Simulation summary

At the DFT (PBEsol) level, a Pb atom occupying an Al lattice site (Pb_Al) (site 4 of 4) in tetragonal Ta2NbAl9 [I4/mmm] (1 in 36) shows a density of states within about 0.4 eV of the Fermi level of 0.195 states/eV per atom.

At the DFT (PBEsol) level, the (100) tetragonal CaScPt2Al surface [I-4m2] (8.3 Å film) shows a work function of 3.48 eV.

At the DFT (r2SCAN) level, neutral antisite Ga on the P sublattice (Ga_P) (site 1 of 2) in monoclinic Ga8P2As3Sb3 [Pm] (32-atom cell) shows a mean outward shift of the defect site's first shell of neighbours of 0.027 Å and a largest shift of a host atom of 0.085 Å.

At the SevenNet-0 (machine-learned potential) level, orthorhombic InAl6N7 [Imm2] shows a bulk modulus of 190 GPa.

According to vdW-DF3-opt1, Mo4SSe3Te4 [P1] has a calculated widest gap near the Fermi level of 0.509 eV and a calculated gap between filled and empty levels of 0.509 eV.

At the SevenNet-l3i5 (machine-learned potential) level, tetragonal MgBeZn2O4 [I-42m] shows an elastic constant C44 of 86.21 GPa, a Poisson's ratio (Hill average) of 0.327, a longitudinal speed of sound in a polycrystal of 6.997 km/s, a transverse speed of sound in a polycrystal of 3.545 km/s and an elastic Debye temperature of 536.0 K.

According to hybrid DFT (HSE06), a Ba atom occupying a K lattice site (Ba_K) in monoclinic K2SrCd2O4 [C2/m] (1 in 6) (remark: doubtful: it includes the strain energy of another functional's geometry) has a substitution energy of -1.47 eV.

According to DFT (PBEsol), a neutral Sb vacancy (V_Sb) (site 2 of 3) in orthorhombic InGa3AsSb3 [Pmm2] (32-atom cell, from the pure elements) has a defect formation energy of 1.93 eV.